{"formula": "F on O's site in amorphous InGaZnO4", "case": "at an O site originally bonded to Ga at 1.83 Å, Zn at 1.93 Å, Zn at 1.96 Å", "xc": "HSE06 (relaxed in HSE06)", "remark": "a learned potential made the glass; not checked against measurements; one site in one model; includes a lasting rearrangement of the glass", "Fermi level, counted upwards from the conduction band minimum, at which the ion takes two electrons and parts into a neutral O vacancy and a distant ion (charge +1) [eV]": 0.73}
{"formula": "fluorine-on-oxygen substitutional defect in amorphous indium-gallium-zinc oxide (In:Ga:Zn molar ratio of 2:1:1)", "case": "at the oxygen site bound to gallium at 1.83 and 1.84 Å and to zinc at 2.03 Å before defect formation", "xc": "r²SCAN", "remark": "a learned potential made the glass; not checked against measurements; one site in one model", "Fermi level, counted upwards from the conduction band minimum, at which the ion takes two electrons and parts into a neutral O vacancy and a distant ion (charge +1) [eV]": 0.67}
{"formula": "Cl_O in a-Ga2O3", "case": "3-fold O site, pre-defect bonds to Ga of 1.83/1.91/1.92 Å", "xc": "HSE06", "remark": "a learned potential made the glass; not checked against measurements; one site in one model; may include the glass's own relaxation", "Fermi level, counted upwards from the conduction band minimum, at which the ion takes two electrons and parts into a neutral O vacancy and a distant ion (charge +1) [eV]": -0.26}
{"formula": "one Cl atom replacing one O atom in amorphous In-Zn oxide (In:Zn atomic ratio 2:1)", "case": "at an O site with original bond lengths of 2.11, 2.14 and 2.16 Å (In–O) and 2.39 Å (Zn–O)", "xc": "HISS", "remark": "a learned potential made the glass; not checked against measurements; one site in one model", "Fermi level, counted upwards from the conduction band minimum, at which the ion takes two electrons and parts into a neutral O vacancy and a distant ion (charge +1) [eV]": 0.74}
{"formula": "Cl on O's site in amorphous In-Ga oxide (In:Ga = 1:2)", "case": "at an O site originally bonded to Ga at 1.86 Å, Ga at 1.87 Å, Ga at 2.06 Å", "xc": "HSE06 (relaxed in HSE06)", "remark": "a learned potential made the glass; not checked against measurements; one site in one model; includes a lasting rearrangement of the glass", "Fermi level, counted upwards from the conduction band minimum, at which the ion takes two electrons and parts into a neutral O vacancy and a distant ion (charge +1) [eV]": 0.81}